Computed values

compound & space group & case & experiment & functional & remark & result \\
\hline
ordered Hf₀.₄Zr₀.₆Se₂ & C2/m, no. 12 & - & - & r2SCAN+D3(BJ) & doubtful & mean electron effective mass 0.52 electron masses \\
La₅Ga₂ & C2/c, no. 15 & Cd_Ga, substitution level 1/8 & - & DFT-r2SCAN & doubtful: the cells may differ in a second way, such as a distortion that only some of them made, so their differences needn't come from the stated change & lattice constant a 10.63 Å; lattice constant b 15.46 Å; lattice constant c 6.833 Å \\
Ba₂Sr₂Zn & I4/mmm, no. 139 & - & - & PET-OMAD-S (machine-learned potential) & - & elastic constant C44 10.87 GPa; Poisson's ratio (Hill average) 0.210 \\
(110)-oriented Ta₃Au surface & P4/mmm, no. 123 & thickness t = 7.1 Å & bulk Ta3Au (A15, Pm-3n): band gap = 0 eV (a metal, no gap) & DFT-HSE06 & - & computed band gap 0.00 eV \\